Calculated properties

r²SCAN predicts that SiO₂ (silicon(IV) oxide) (space group P3₁21, no. 152) (α-quartz structure, in biaxial tension in (10-10), equal strains in the plane, free along its normal) has a M_biaxial (small-strain limit) of 101 GPa.
r²SCAN predicts that Ir (iridium) (space group Fm3̄m, no. 225) (in biaxial tension in (111), equal strains in the plane, free along its normal) has a M_biaxial (small-strain limit) of 843 GPa.
r²SCAN predicts that Ga2O3 (space group C2/m) (β-gallia-type structure, axes b < c < a, β = 104°, in biaxial tension in (001), equal strains in the plane, free along its normal) has a M_biaxial (small-strain limit) of 367 GPa.
r²SCAN gives TiSi₂ (titanium disilicide) (space group Fddd, no. 70) (C54 structure, axes b < a < c, in biaxial tension in (001), equal strains in the plane, free along its normal) a M_biaxial (small-strain limit) of 346 GPa.
r²SCAN gives Ge (space group Fd-3m) (in biaxial tension in (111), equal strains in the plane, free along its normal) a M_biaxial (small-strain limit) of 177 GPa.
r²SCAN gives TaN (tantalum(III) nitride) (space group P6̄m2, no. 187) (WC-type structure, in biaxial tension in (10-10), equal strains in the plane, free along its normal) a M_biaxial (small-strain limit) of 822 GPa.
r²SCAN gives MoSi₂ (moly disilicide) (space group I4/mmm, no. 139) (C11b structure, in biaxial tension in (100), equal strains in the plane, free along its normal) a M_biaxial (small-strain limit) of 525 GPa.